First-principles data

[r2SCAN] Hf8Sn (space group #139): density of states within about 0.2 eV of the Fermi level = 0.926 states/eV per atom
[PBEsol] Co2Pt (110) (space group #139), film 3.7 angstroms in thickness: density of states within about 0.2 eV of the Fermi level = 1.356 states/eV per atom, spin polarisation near the Fermi level = -71.25 %, largest spin moment on one atom = 1.966 μB
[PBEsol] RhTiZn (11-20) (space group #164), film 6.5 angstroms in thickness: density of states within about 0.2 eV of the Fermi level = 0.733 states/eV per atom
[r2SCAN] As2HfNi, slab cut parallel to the (001) plane, ≈13-Å-thick layer with the outermost As substituted by Bi, indices in the ordered crystal's lattice basis: density of states within about 0.2 eV of the Fermi level = 0.383 states/eV per atom
[PBEsol] MoNi2Ru3 (010) (space group #38), film 5.3 angstroms in thickness: density of states within about 0.2 eV of the Fermi level = 1.278 states/eV per atom
[r2SCAN] Ni2Sn3, slab cut parallel to the (0001) plane, ca. 11 Å thick, outermost nickel exchanged for gold: density of states within about 0.2 eV of the Fermi level = 0.567 states/eV per atom
[rev-vdW-DF2] CaMg2Cu2 (space group C2/m): density of states within about 0.2 eV of the Fermi level = 0.421 states/eV per atom
[LDA] Au2Y (001) (space group #139), film 8.9 angstroms in thickness: density of states within about 0.2 eV of the Fermi level = 0.785 states/eV per atom
[r2SCAN] CoPt4V5 (110) (space group #123), film 3.8 angstroms in thickness: density of states within about 0.2 eV of the Fermi level = 1.240 states/eV per atom
[TASK] Pd2SnY, slab cut parallel to the (110) plane, ca. 7 Å thick, outermost palladium exchanged for nickel: density of states within about 0.2 eV of the Fermi level = 0.459 states/eV per atom
[PBEsol] AuNb4 (001) (space group #12), film 16.2 angstroms in thickness: density of states within about 0.2 eV of the Fermi level = 0.966 states/eV per atom
[WC] BPt2, slab cut parallel to the (010) plane, ca. 8 Å thick, outermost platinum exchanged for palladium (remark: doubtful): density of states within about 0.2 eV of the Fermi level = 0.340 states/eV per atom
[PBEsol] AlZn4, slab cut parallel to the (10-11) plane, film thickness ~10 Å, {733}-oriented with respect to the parent cubic axes, Li in place of the outermost Zn (remark: doubtful): density of states within about 0.2 eV of the Fermi level = 0.373 states/eV per atom
[HSE06] Sc2Ni6Si (space group C2/m), (001) surface, 10.7 Å film: density of states within about 0.2 eV of the Fermi level = 0.354 states/eV per atom
[PBEsol] V-phase AlSc2Si2 (100), film 13.1 angstroms in thickness: density of states within about 0.2 eV of the Fermi level = 0.471 states/eV per atom
[HISS+SOC] NiTa (001) (space group #129), film 5.8 angstroms in thickness: density of states within about 0.2 eV of the Fermi level = 0.949 states/eV per atom